Simulation summary

m-zirconia, sulfur replacing oxygen, q = -1, S = 1/2, 3-fold coordinated O site with a mean Zr–O distance of 2.09 Å, approximate C1 symmetry by DD-PBE0 on HSE06 geometries => sum of O atomic spin populations 0.28 electrons, sum of S atomic spin populations 0.01 electrons, sum of Zr atomic spin populations 0.71 electrons